We ran r²SCAN+rVV10 on the TiN/o-HfO2/TiN stack in short circuit ((001)-oriented Pca2_1 film, Ti-terminated (111) electrodes) (8 cation planes thick, rock-salt TiN strained to fit the film, abrupt single-domain model, polarization counted from cubic fluorite, with 1/2 O added for each outermost cation at its top interface, polarized away from the top interface) (remark: not checked against measurements) and found that its shift of the top interface's electron barrier from the stoichiometric interface's is -0.16 eV.

We ran RPBE on r²SCAN+rVV10 geometries on a short-circuited Mo(110)/wurtzite Al0.67Sc0.33N(0001)/Mo(110) capacitor (8 cation planes thick, ordered alloy with zigzag chains of the rarer cation, bcc Mo strained to fit the film, abrupt single-domain model, with 1/3 N removed for each outermost cation at its top interface, polarized toward the top interface) (remark: not checked against measurements) and found that its shift of the top interface's electron barrier from the stoichiometric interface's is -0.37 eV.

We ran r²SCAN+rVV10 on the W/o-Hf0.5Zr0.5O2/W stack in short circuit ((001)-oriented Pca2_1 film, (110)-oriented metal) (8 cation planes thick, ordered alloy, bcc W strained to fit the film, single domain, polarization counted from cubic fluorite, with Ge in place of all the outermost cations at its top interface, polarized away from the top interface) (remark: not checked against measurements; an interface reacted) and found that its shift of the top interface's electron barrier from the stoichiometric interface's is 1.16 eV.

We ran LDA on r²SCAN+rVV10 geometries on ferroelectric orthorhombic (Pca2_1) Hf0.5Zr0.5O2(001) sandwiched between RuAl(110) electrodes under short-circuit conditions (8 cation planes, ordered alloy, CsCl-type RuAl matched to film, abrupt, single domain, P from cubic fluorite, H added at 1/2 per outermost cation at the top interface, polarized toward the top interface) (remark: not checked against measurements) and found that its shift of the top interface's electron barrier from the stoichiometric interface's is 0.23 eV.

When the Ru/o-Hf0.5Zr0.5O2/Ru stack in short circuit ((111)-oriented Pca2_1 film, (0001)-oriented metal) (6 cation planes thick, ordered alloy, hcp Ru strained to fit the film, abrupt single-domain model, polarization counted from cubic fluorite, with Ge in place of all the outermost cations at its top interface, polarized toward the top interface) is calculated with PBEsol on r²SCAN+rVV10 geometries (remark: not checked against measurements; the film became distorted at an interface), the shift of the top interface's electron barrier from the stoichiometric interface's is 0.25 eV.

When a shorted capacitor of wurtzite Al0.67Sc0.33N (0001) between Ti-ended TiN(111) electrodes (8 cation planes thick, ordered alloy with zigzag chains of the rarer cation, rock-salt TiN strained to fit the film, single domain, with Mg in place of all the outermost cations at its top interface, polarized toward the top interface) is calculated with RPBE on r²SCAN+rVV10 geometries (remark: not checked against measurements; the electrode is strained by up to 5.6%; an interface reacted), the shift of the top interface's electron barrier from the stoichiometric interface's is -0.56 eV.

When the Mo/o-ZrO2/Mo stack in short circuit ((001)-oriented Pca2_1 film, (110)-oriented metal) (8 cation planes thick, bcc Mo strained to fit the film, abrupt single-domain model, polarization counted from cubic fluorite, with 1 O added for each outermost cation at its top interface, polarized away from the top interface) is calculated with RPBE on r²SCAN+rVV10 geometries (remark: not checked against measurements), the shift of the top interface's electron barrier from the stoichiometric interface's is 0.22 eV.

We ran r²SCAN+rVV10 on the IrO2/o-Hf0.5Zr0.5O2/IrO2 stack in short circuit ((001)-oriented Pca2_1 film, O-terminated (100) electrodes) (8 cation planes thick, ordered alloy, rutile IrO2 strained to fit the film, abrupt single-domain model, polarization counted from cubic fluorite, with 1/2 N added for each outermost cation at its top interface, polarized toward the top interface) (remark: not checked against measurements; the reference film became distorted at an interface) and found that its shift of the top interface's electron barrier from the stoichiometric interface's is 0.93 eV.